DFT results

With harmonic transition-state theory on optB88-vdW//rev-vdW-DF2, we obtain for C<sub>2</sub>H<sub>5</sub>* → CH<sub>3</sub>* + CH<sub>2</sub>* on Mo(321) (remark: the same calculation in rev-vdW-DF2 missed its lab check on barriers) a log₁₀ of the forward rate constant k<sub>f</sub> (s⁻¹) at 200 °C of -0.7, a log₁₀ of the forward rate constant k<sub>f</sub> (s⁻¹) at 300 °C of 1.8, a log₁₀ of the forward rate constant k<sub>f</sub> (s⁻¹) at 400 °C of 3.6 and a log10 of the reverse rate constant in s⁻¹ at 300 °C, per site at unit coverages of -1.7.
Calculations on the reaction Ru(PhEt)* + O* → Ru(cyclo[C(CH2CH2)CHCHCHCHCH])* + OH* on Ru(10-15) (PhEt: ethylbenzene) with harmonic transition-state theory on optB88-vdW//rev-vdW-DF2 (remark: the same calculation in rev-vdW-DF2 missed its lab check on barriers) yield a log10 k<sub>fwd</sub> (s⁻¹ per site, unit coverages) at 200 °C of -6.3, a log10 k<sub>fwd</sub> (s⁻¹ per site, unit coverages) at 300 °C of -3.1, a log10 k<sub>fwd</sub> (s⁻¹ per site, unit coverages) at 400 °C of -0.8 and a log10 of the reverse rate constant in s⁻¹ at 300 °C, per site at unit coverages of -2.8.